Simulation summary

compound	symmetry	case	theory	remark	result
As• site back-bonded to two Ga and one As, near the interface of Al2O3 grown on As-terminated GaAs(001)	-	1.6 Å into the GaAs from interface 2, the lower As-terminated (001) face of GaAs against Al2O3, total charge 0, reaction: As-H + H′2 → As-H′ + HH′	RPBE	one path at one site in one model; an end point may not be fully relaxed; more than one step, with one saddle converged; the path dips below its end; not checked against measurements	reverse activation energy 0.63 eV
C	Fd-3m	O on C's site next to Sn on C's site, in its lowest form at each charge	HSE06 hybrid DFT	-	algebraically smallest eigenvalue of Pij, the elastic dipole tensor, in the 0 charge state (positive if the crystal expands) 24.9 eV; P2 (q = 0), elastic dipole tensor eigenvalue with P1 ≤ P2 ≤ P3 (positive for expansion) 49.6 eV; highest principal component of the elastic dipole tensor, P_max (charge state 0, positive for expansion of the host) 81.2 eV
hydroxylated (0001) slab of wurtzite ZnO (bridging OH: 5.6 nm⁻²)	-	N atom (in C4H12GaN2; bonded to 2 C and Ga, and to Zn of the surface) of the adsorbed product of the step O-H* + Ga(NMe2)3 → O-Ga(NMe2)2* + HNMe2, coverage = 0.92/nm2	r²SCAN on r²SCAN+rVV10 geometries	the slab has an unscreened polarization field; the product may have lower forms	ground-state Bader charge of N -1.23 e; Bader charge on N in the core-hole state, including the charge of the hole -1.19 e; change in adsorbate Bader electron population from the ground state to the core-hole state (overestimates electron transfer) 0.27
amorphous In-Ga oxide (In:Ga = 2:1)	-	O atom (neighbours Ga at 1.82 Å (which has 4 O), Ga at 1.94 Å (5 O), In at 2.16 Å (6 O)), defect-free, quenched sample 5	LAK ΔSCF on r²SCAN geometries	not checked against measurements; a learned potential made the glass	O 1s core-level binding energy shift relative to the O average in the defect-free film -0.27 eV
C54-TiSi2(001), restructured from the clean surface, after adsorbing 3.8 F per nm²	-	reaction 1/2 F2(g) → F(surface), 1.57 nm^2 surface supercell	r²SCAN+rVV10	not checked against measurements; a rebuilt layer, which a real surface needn't reach	mean ΔE_rxn from zero up to this coverage -4.60 eV; mean differential reaction energy over the coverage step from 0.6 per nm² to this coverage -4.57 eV
polar orthorhombic (Pca21) ZrO2 with Ti on 12.5% of the cation sites	-	(111)-oriented film at +2% biaxial strain, single Zr28Ti4O64 special quasirandom structure, lowest unconstrained polarization-switching path found for 32 formula units	HSE06 on r²SCAN+rVV10 geometries	not checked against measurements; the polar phase is strongly distorted	polarization switching barrier 4.5 meV per formula unit
Al(CH3)3* → Al(CH3)2* + CH3* on Al3Ti(110) with Al termination and a CH3CH(CH3)O precoverage of 3.6 per nm²	-	cell cross-section 1.4 nm^2	harmonic transition-state theory on RPBE//rev-vdW-DF2	an adsorbed state may be short-lived; the saddle has no imaginary mode on a rigid slab; the layer rearranges into a higher form than its reference, and a lower one may exist; the reactant is unbound in this method, so this means little	log10 k_fwd (s⁻¹) at 200 °C -10.1; log10 k_fwd (s⁻¹) at 300 °C -6.7; log10 k_fwd (s⁻¹) at 400 °C -4.3
diffusion of the Si vacancy along the coincidence interface of Si-terminated CoSi2(111) with Ti(0001)	-	CSL-type match of 7:12 surface cells, in-plane rotation 10.9°, Ti strain -2.2% and -2.2%	GGA-PBEsol	the same calculation in r2SCAN missed its lab check; an idealized interface; metastable, as the host can rebuild around the defect; not relaxed in its magnetic state; the interface was relaxed in a higher electronic state	activation energy for migration along [-101] 1.38 eV; activation energy for migration along [1-21] 1.38 eV; migration barrier along the easiest direction, referenced to bulk -0.35 eV; migration barrier in the easiest direction minus the bulk's, plus the segregation energy -1.01 eV
F substitution for O at the (101) twin boundary in m-HfO2	-	substituting on the most open O site, charge +1, one solute atom per 0.82 nm²	r2SCAN meta-GGA	not checked against measurements; no finite-size charge correction	ΔE_seg from a substitutional site in bulk HfO2 (negative = attractive) 0.22 eV
second transition state in the aqueous cleavage of the Si-Cl bond of Si(SiH3)3-Cl (a cluster model of silicon after a halogen's etch) by HF	-	2 further explicit waters, etchant at 1 mol/L, associative path; at this point: Si-Cl breaks and H transfer	ωB97M-V/SMD//B3LYP-D4	-	WBI(Si–Cl_leaving) 0.10; IAO atomic charge at the Si centre 0.48 e; IAO atomic charge on the departing Cl atom -0.80 e
amorphous InGaZnO_x (In/Ga/Zn molar ratio 2/1/1)	-	In atom (bonded to 6 O at 2.12 to 2.34 Å), no defects, quench #8	LAK on r²SCAN geometries	such values missed their lab check, which had only other elements; a learned potential made the glass	indium-115 quadrupolar coupling C_Q 200 MHz
amorphous InGaZnO_x (In/Ga/Zn molar ratio 1/3/2)	-	O atom (bonded to 1 In, 1 Ga and 1 Zn; 2.22 Å from the defect) at interstitial H (charge -1; as a hydroxyl; nearest metals Ga at 2.4 Å, Ga at 2.7 Å, Ga at 2.7 Å, Zn at 2.7 Å and Zn at 2.7 Å)	r2SCAN meta-GGA	such values missed their lab check; a learned potential made the glass; metals trap two of the electrons, and in HSE06 such forms are almost never as stable as charge +1; includes a lasting rearrangement of the glass; the sign means little, as η is near 1	¹⁷O C_Q -3.53 MHz; electric-field-gradient (EFG) asymmetry η 0.95